Sr2HfZrO6 (C2/m) was studied in WC (remark: doubtful: it includes the strain energy of another functional's geometry), where its alloy formation enthalpy from the Imma parent compounds SrHfO₃ and SrZrO₃ equals 0.013 meV/atom.